Computed values

Compound	Space group	Case	Functional	Surface energy γ [J/m²]
Cu9Ca2Sr(100) surface	C2/m, monoclinic	8.4 Å thin film	PET-MAD-S 1.6 (machine-learned potential)	1.04